DFT results

We ran r2SCAN on HSE06 geometries on N on O's site next to Ta on Zr's site in monoclinic ZrO2 (P21/c) (charge +1, spin 1/2, on the O site with 3 Zr at a mean 2.09 Å, about C1 symmetry, nucleus: O with 3 Zr at 2.03 to 2.18 Å, 2.81 Å from the atom with the most spin) (remark: this charge is never the stable one; in a test radical the isotropic part was over 25% off the all-electron value) and found that its ¹⁷O Fermi contact term is -10.8 MHz and its anisotropic ¹⁷O hyperfine coupling constant b (A∥ = a + 2b) is -5.55 MHz.
We ran r2SCAN on HSE06 geometries on a pair made of a Ca substitutional on Hf and interstitial Cu in monoclinic HfO2 (P21/c, no. 14) (charge +2, spin 1/2, about C1 symmetry, nucleus: O with 3 Hf at 2.12 to 2.16 Å and 1 O at 2.30 Å, 2.3 Å from the atom with the most spin) (remark: in a test radical the isotropic part was over 25% off the all-electron value) and found that its ¹⁷O Fermi contact term is -76.2 MHz and its anisotropic ¹⁷O hyperfine coupling constant b (A∥ = a + 2b) is -66.8 MHz.
We ran HSE06 on interstitial Au in alpha-Al2O3 (charge 0, spin 1/2, about C1 symmetry, nucleus: O with 3 Al at 1.80 to 1.90 Å and 1 Au at 2.19 Å, 2.19 Å from the atom with the most spin) (remark: this charge is never the stable one) and found that its ¹⁷O Fermi contact term is -137 MHz, its anisotropic ¹⁷O hyperfine coupling constant b (A∥ = a + 2b) is -21.4 MHz, its oxygen-17 quadrupole coupling constant (QCC) is -1.67 MHz, its asymmetry parameter η is 0.51, its site spin magnetisation (Voronoi-cell integration) is 0.128 electrons and its s-projected spin magnetization within the atom's PAW sphere is 0.015 electrons.
When a Mg substitutional on Ge in hexagonal GeO2 (charge -1, spin 1/2, about C2 symmetry, nucleus: O with 2 Ge at 1.74 to 1.75 Å, 2.93 Å from the atom with the most spin, mean of 2 alike) is calculated with HSE06, the ¹⁷O Fermi contact term is 1.06 MHz, the anisotropic ¹⁷O hyperfine coupling constant b (A∥ = a + 2b) is -3.42 MHz, the oxygen-17 quadrupole coupling constant (QCC) is -7.73 MHz, the asymmetry parameter η is 0.56, the site spin magnetisation (Voronoi-cell integration) is 0.017 electrons and the l = 1 component of the spin population in the atom's PAW sphere is 0.017 electrons.
We ran HSE06 on a pair made of an Al substitutional on Si and an O vacancy in hafnon (HfSiO4) (charge 0, spin 1/2, about Cs symmetry, nucleus: O with 1 Al at 1.72 Å and 2 Hf at 2.11 to 2.13 Å, 1.72 Å from the atom with the most spin) and found that its ¹⁷O Fermi contact term is -35.2 MHz, its anisotropic ¹⁷O hyperfine coupling constant b (A∥ = a + 2b) is -8.23 MHz, its site spin magnetisation (Voronoi-cell integration) is 0.055 electrons, its s-projected spin magnetization within the atom's PAW sphere is 0.004 electrons and its l = 1 component of the spin population in the atom's PAW sphere is 0.036 electrons.
We ran r2SCAN on HSE06 geometries on a pair made of a B substitutional on Mg and a N substitutional on O in rock-salt MgO (charge +1, spin 1/2, about Cs symmetry, nucleus: O with 5 Mg at 1.99 to 2.06 Å, 2.9 Å from the atom with the most spin, mean of 2 alike) (remark: this charge is never the stable one; in a test radical the isotropic part was over 25% off the all-electron value) and found that its ¹⁷O Fermi contact term is -4.69 MHz and its anisotropic ¹⁷O hyperfine coupling constant b (A∥ = a + 2b) is -5.59 MHz.
When a pair made of a Si substitutional on Hf and the O self-interstitial in HfZrO4 (hafnium zirconium oxide) (Pc, no. 7) (polar orthorhombic phase, Hf and Zr in alternate (001) planes, charge +1, spin 1/2, about C1 symmetry, nucleus: O with 1 O at 1.31 Å, 1 Hf at 2.28 Å and 1 Zr at 2.31 Å, 1.31 Å from the atom with the most spin) is calculated with HSE06 (remark: this charge is never the stable one), the ¹⁷O Fermi contact term is -26.6 MHz, the anisotropic ¹⁷O hyperfine coupling constant b (A∥ = a + 2b) is -57.7 MHz, the oxygen-17 quadrupole coupling constant (QCC) is -15.3 MHz, the asymmetry parameter η is 0.85, the site spin magnetisation (Voronoi-cell integration) is 0.315 electrons and the s-projected spin magnetization within the atom's PAW sphere is 0.005 electrons.